According to revPBE, L10 NiCu has a mean Fermi speed of 2.816 10⁵ m/s.

According to PBEsol, TiLi (P4/nmm) (remark: doubtful) has a mean Fermi speed of 2.543 10⁵ m/s.

According to r2SCAN, B2 IrAl has a mean Fermi speed of 5.043 10⁵ m/s, a Voigt–Reuss–Hill shear modulus of 110.2 GPa, a VRH-averaged elastic modulus E of 288.9 GPa, an elastic constant C11 of 353.5 GPa, an elastic constant C12 of 204.2 GPa and an elastic constant C44 of 143.2 GPa.

According to PBE+D3(BJ), InAlNSb (P3m1) (remark: doubtful) has a mean Fermi speed of 4.686 10⁵ m/s.